Calculated properties

Q: What does PBE+D3(BJ) give for a sheet of Ti2AsPCl2 in Pm (2 layers)?
A: The nearest-neighbor distance averaged over all atoms is 2.451 angstrom, the thickness excluding van der Waals radii is 9.002 angstrom and the average interlayer spacing is 5.901 angstrom.

Task: estimate the PBEsol result for the (11-20) surface of MoOs in P-6m2 (9.6 Å film).
Answer: nearest-neighbor distance averaged over all atoms 2.589 angstrom, film thickness measured between the outermost atomic centers 8.088 angstrom and shortest interatomic distance 2.538 angstrom

Q: What does PBE give for a (001)-oriented surface of FeSb₂ in Pnnm, no. 58 (thickness t = 5.0 Å)?
A: The nearest-neighbor distance averaged over all atoms is 2.447 angstrom, the film thickness measured between the outermost atomic centers is 3.096 angstrom and the shortest interatomic distance is 2.316 angstrom.

Q: What does PBEsol give for a (010)-oriented surface of Mo₂TaTi in Imm2, no. 44 (thickness t = 6.7 Å)?
A: The nearest-neighbor distance averaged over all atoms is 2.647 angstrom, the film thickness measured between the outermost atomic centers is 4.348 angstrom and the shortest interatomic distance is 2.596 angstrom.